| Crystal | Space group | System | Functional | Result |
|---|---|---|---|---|
| Pt₃PdTe₈ | R3̄m | - | rMS-RPBEl | DOS near EF (about ±0.4 eV) 0.361 states/eV per atom |
| SiP2O7 | P63/m | -2% biaxial strain in the (0001) plane | DFT-PBEsol | wavenumber of the lowest-lying optical phonon at the Brillouin zone centre (negative if imaginary) 91.62 cm-1; average electronic part of the relative permittivity 2.682; long-wavelength refractive index n∞ averaged over polarisation directions 1.638; linear birefringence (e-ray index minus o-ray index) 0.010 |